Simulation summary

Calculations on an In atom (with a share of the trapped electrons; neighbours O at 2.24, 2.24, 2.26 and 2.32 Å; nearest metal Zn at 2.72 Å; 2.08 Å from the defect) at an O vacancy (charge 0; the missing O was bonded to 3 In and 1 Zn; nearest metals Zn at 1.8 Å, In at 2.1 Å, In at 2.6 Å, In at 2.7 Å and Ga at 3.1 Å) in amorphous phase of In-Ga-Zn-O with 4:2:3 cation stoichiometry with DFT-r2SCAN (remark: a learned potential made the glass) yield a ns(defect) − ns(no defect) within the same atom's sphere of 0.16.

With DFT-HSE06, we obtain for interstitial Cu in monoclinic HfO2 in P21/c (charge +2, spin 1/2, about Ci symmetry, nucleus: O with 1 Cu at 1.90 Å and 3 Hf at 2.14 to 2.20 Å, 1.9 Å from the atom with the most spin, mean of 2 alike) a PAW-sphere p spin population of the atom of 0.077 electrons.

Calculations on P on Si's site in Mo3Si in Pm-3n with DFT-r2SCAN (remark: not checked against measurements) yield a formation energy above that of the most favorable P site, at the Mo-rich extreme where the formation energy of a native defect falls to zero of 0.00 eV, a formation energy above that of the most favorable P site, at the Si-rich extreme where the formation energy of a native defect falls to zero of 0.59 eV and a formation energy above that of the most favorable P site, for chemical potentials at the middle of their allowed range of 0.00 eV.

With r2SCAN+rVV10, we obtain for the reaction MoCl5 → MoCl4* + Cl* (dissociative adsorption) on bare W(110) facet (1.13 nm² cell) a ΔE_ZPE of adsorption, prior to reaction of 0.02 eV and a zero-point energy correction to the reaction energy from the separated reactants to the product of 0.02 eV.

With DD-PBE0 on HSE06 geometries, we obtain for a H–C defect pair (H_i–C_O) in β-Ga2O3 in C2/m, monoclinic (charge 0, spin 1/2, on the O site with 3 Ga at a mean 1.91 Å, about Cs symmetry, nucleus: Ga with 4 O at 1.83 to 1.87 Å, 3.51 Å from the atom with the most spin, mean of 2 alike) (remark: this charge is never the stable one; the isotropic part lacks core polarization) an isotropic hf interaction constant a of ⁶⁹Ga of -7.55 MHz and a dipolar hyperfine coupling T(⁶⁹Ga) (A∥ = A_iso + 2T) of 0.30 MHz.

Calculations on halite-type GaN with ytterbium replacing 25% of the host cations (stress-free, one quasi-random Ga36Yb12N48 cell) with HSE06 on r2SCAN+rVV10 geometries (remark: the same calculation in r2SCAN+rVV10 missed its lab check) yield an energy difference from the wurtzite phase, E − E_wurtzite of 583.0 meV per formula unit.

With r2SCAN+rVV10, we obtain for AlN in the flat-layer P6_3/mmc-type hexagonal structure (planarity imposed), 16.7% of cation sites occupied by Lu (clamped to the wurtzite phase's (0001) plane at +3% biaxial strain, one quasi-random Al40Lu8N48 cell) an ECN(Al) of 4.0, a mean bond distance of Al to its bonded neighbours of 1.911 Å, an ECN(Lu) of 4.7, a mean bond distance of Lu to its bonded neighbours of 2.146 Å, an ECN(N) of 3.9 and a mean bond distance of N to its bonded neighbours of 1.934 Å.

Calculations on an unsupported Ø 0.96 nm nanowire with [110] axial orientation, made of Rh in Fm-3m, cubic (14 atoms per repeat) with RPBE on rescaled r2SCAN geometries (remark: this method missed its lab check on elements' work functions) yield an electron work function of 4.63 eV.

With rev-vdW-DF2, we obtain for W in place of one Si atom in the top plane of the Si-terminated hexagonal MoSi2(10-11) surface (remark: this method missed its lab check on pure metals) a substitution energy E_sub (W on the Si site, elemental solid reference states) of 2.35 eV and an energy of the impurity at this site relative to the same kind of site 4.5 Å deep (negative means more stable here) of -0.11 eV.

With rev-vdW-DF2, we obtain for Ru–H bond scission of RuH* to Ru* + H* over the Al termination of RuAl(100) (remark: this method puts whole depositions too far uphill) a reaction energy with each species adsorbed separately of 0.24 eV.

Calculations on calcium- and zirconium-codoped wurtzite AlN, with 16.7% and 16.7% of cation sites occupied, respectively ((0001) film at -1% biaxial strain, one quasi-random Al32Ca8Zr8N48 cell) with DFT (LDA) (remark: not checked against measurements) yield a cell parameter a of 3.252 Å and a c-axis length of 5.144 Å.

With scalar-relativistic MP2, we obtain for an isolated pair of neutral Cr and Tl atoms (lowest electronic state found, relative to the separate atoms) (remark: not checked against measurements; lacks spin-orbit coupling, which matters here) an interatomic potential at 1.8 Å of 7.097 eV, an interatomic potential at 2 Å of 2.661 eV, an interatomic potential at 2.2 Å of 0.519 eV, an interatomic potential at 2.4 Å of -0.212 eV and an interatomic potential at 2.6 Å of -0.634 eV.